Calculated properties

mBJ run on beta-quartz SiO2, -1% biaxial strain in the (0001) plane finished: calculated bandgap energy = 8.42 eV; vs experiment: unstrained SiO2 (phase not stated): band gap = 9.0 eV (300 K)